Computed values

PBEsol+SOC gives NpIr2Si2 in P4/nmm (remark: not the ground state) a DOS within ~0.4 eV of E_F of 1.379 states/eV per atom, a highest spin magnetic moment among all atomic sites of 2.865 μB and a largest magnitude of the atomic orbital moment μ_L of 3.198 μB.
PBEsol gives Ba2Sr2PdAu3 in Pmm2 a DOS within ~0.4 eV of E_F of 0.557 states/eV per atom and a mixing energy relative to Sr4PdAu3 and Ba4PdAu3 in the Pmm2 structure of 5.740 meV/atom.
r²SCAN gives CdBiO3 in R3 a B_0 of 117 GPa.
r²SCAN gives Hg_In in Pd7In in Fm-3m (1 in 4) a DOS within ~0.4 eV of E_F of 1.168 states/eV per atom.
PBEsol predicts that SrCu2Se2 in P-3m1 has a theoretical direct gap E_g,dir of 0.476 eV.
MS1 gives a 2D sheet of GeTe in R-3m (4 layers) (remark: doubtful) a work function φ of 4.10 eV. In experiments on GeTe (R3m), the work function is 4.8 eV (2e+20 carriers per cm³, p-type, from Al-Al2O3-GeTe junction, tunnelling).
r2SCAN+SOC predicts that Nb4V2Mo3 (11-20) in P-3m1 (9.0 Å film) (remark: doubtful) has a DOS within ~0.2 eV of E_F of 1.070 states/eV per atom.
MACE-MPA-0 (machine-learned potential) gives Pt6Al5In3Si in R3 a B_0 of 136 GPa.
PET-OMat-S (machine-learned potential) gives Ta4CoRu7Al4 in P-43m a volume per atom of 14.6 Å3/atom.
MACE-MPA-0 (machine-learned potential) gives VIrAl2 in Fm-3m a B_0 of 165 GPa.
rVV10 predicts that a sheet of Hf2SnSe6 in C2/m (2 layers) has a theoretical direct gap E_g,dir of 0.634 eV.
PET-OMAD-S (machine-learned potential) gives Ru2Si (100) in C2/m (9.7 Å film) a surface energy σ of 2.78 J/m2.
mBEEF predicts that Ba3Fe2O5Br2 in I213 (remark: not the ground state) has a highest spin magnetic moment among all atomic sites of 4.038 μB.
rMS-RPBEl gives a 2D sheet of ZrSnTe4 in P2/m (2 layers) a work function φ of 5.18 eV.
PBEsol gives Vac_Sc^0 in ordered ScP0.5As0.5 in P63/mmc (32-atom cell) a DOS within ~0.4 eV of E_F of 0.319 states/eV per atom.
PBEsol gives MgNi3 (0001) in P63/mmc (8.2 Å film) a DOS within ~0.2 eV of E_F of 1.193 states/eV per atom, a spin polarisation of the electronic states near the Fermi level of -59.00 % and a highest spin magnetic moment among all atomic sites of 0.505 μB.
r²SCAN gives Al_Pd (site 2 of 2) in D022 NbPd3 in I4/mmm (1 in 27) a substitution energy E_sub of -0.18 eV.
SOGGA11 gives bixbyite In2O3 in Ia-3 a formation energy of -1.24 eV atom⁻¹. Experimentally, it has a formation enthalpy of -930.9 kJ/mol (298 K).
r2SCAN+SOC predicts that As_Ge (site 5 of 6) in ordered Sn0.3125Ge0.375Si0.3125 in P1 (1 in 12) (remark: doubtful: it includes the strain energy of another functional's geometry) has a substitution energy E_sub of 0.32 eV.
HSE06 predicts that MgHfSn2 (11-20) in R-3m (8.3 Å film) (remark: doubtful: it includes the strain energy of another functional's geometry) has a surface energy σ of 0.92 J/m2.
PBEsol predicts that SnGe6Se3Te4 in Cm has a lattice parameter a of 7.287 Å, a unit-cell edge length b of 4.104 Å and a length of lattice vector c of 23.54 Å.
r²SCAN predicts that Cu substituting for Ni in NiGe in P4/nmm (1 in 16) has a substitution energy E_sub of 1.00 eV.
PET-OMat-S (machine-learned potential) gives Ti3Te (111) in Pm-3m (9.4 Å film) a surface energy σ of 1.06 J/m2.
rVV10 gives a sheet of Hf3VS4Se4 in Pm (2 layers) a DOS within ~0.2 eV of E_F of 0.376 states/eV per atom, a spin polarisation of the electronic states near the Fermi level of 87.06 % and a highest spin magnetic moment among all atomic sites of 1.161 μB.